Simulation summary

Br3 Cl3 K2 Te1 in R3m, No. 160 by GGA-PBE (remark: without LO-TO splitting) -> highest Γ-point phonon frequency 258 1/cm
C1 Nb1 Si1 Zr1 in R3m, No. 160 by SevenNet-l3i5 (machine-learned potential) -> K_0 169 GPa
alpha-rhombohedral elemental boron, (10-10)-plane biaxial strain: -1.6% by GGA-PBEsol -> static ε_r 9.7; vs expt.: unstrained B (β-rhombohedral, R-3m): static permittivity 10.6 (DC)
ordered TiSe0.5S0.5 in Pmc2_1, No. 26 by LDA -> average volume per atom 15.4 Å³/atom
Cu4SSe in Amm2 by r²SCAN -> average volume per atom 17.0 Å³/atom
LuCuSn in P63mc, +1.6% biaxial strain in the (10-10) plane by GGA-PBEsol -> computed band-gap energy 0.00 eV
Mg1 Se2 Sr1 in R-3m, No. 166 by PET-OMat-S+D3(BJ) (machine-learned potential) -> lowest zone-center optical phonon frequency (negative if imaginary) 118.9 1/cm
Hg1 Pb3 Se4 in R-3m, No. 166 by GGA-PBE -> m_e* 0.20 m₀
LaCuZn in Imm2 by PBE+D3(BJ) -> θ_D^el 189.9 K
HfZrV2Si4 in Pmm2 by r²SCAN -> lattice parameter a 3.550 Å, cell parameter along the b axis 7.322 Å, lattice constant c 4.810 Å, calculated density 6.428 g/cc, mean NN distance 2.531 Å, smallest first-neighbour distance of silicon 2.450 Å
Hf2 S5 Se3 Zr2, freestanding sheet, +1.5% in-plane biaxial strain by GGA-PBE -> ionisation energy 6.12 eV
CuInSe2 in I-42d, on the lattice of CuInS2 by r²SCAN -> mean NN distance 2.347 Å, avg. NN distance at the Se site (4 neighbors) 2.402 Å
Fe2 Mn2 O9 Ta2 in P-3c1, No. 165 by r²SCAN -> net spin moment 0.00 Bohr magnetons per atom
tetragonal CuZr2 by GGA-PBE -> lattice parameter a 3.234 Å, lattice constant c 11.19 Å, calculated density 6.981 g/cc, mean NN distance 2.865 Å; vs expt.: a = 3.227, c = 11.206 Å (C11b)
Ca1 Cl2 H2 K2 in P4/mmm, No. 123 by PBE+D3(BJ) -> lattice parameter a 4.410 Å, lattice constant c 9.297 Å, calculated density 1.756 g/cc, mean NN distance 2.621 Å
SrAl2B2Se7 in R32 by MACE-MPA-0 (machine-learned potential) -> lowest zone-center optical phonon frequency (negative if imaginary) -73.38 1/cm